Computed values

| Formula | Case | Method | Remark | Log10 of the reaction probability per collision from the gas (300 °C, if the layer doesn't block it) |
|---|---|---|---|---|
| Al(CH3)3* decomposition into Al(CH3)2* and CH3* on the Rh(111) surface carrying 1.9 acac groups per nm² | 1.57 nm² cell, acac: acetylacetonate | harmonic transition-state theory on r²SCAN+rVV10//rev-vdW-DF2 | the same calculation in rev-vdW-DF2 missed its lab check on clean surfaces' barriers; the slab's lower magnetic state isn't used; may be too fast, as any rise to the separated fragments isn't counted | 0.0 |